Calculated properties

Task: estimate the r²SCAN molecular dynamics result for one impact of a neutral 8 eV He atom on bare W(100) (incident along the normal, on a line that passes 0.42 Å from W at the top and 1.76 Å from W 1.5 Å below the top, slab at 0 K) (remark: not checked against measurements; one trajectory, not a mean).
Answer: number of the slab's bonds left broken 0.00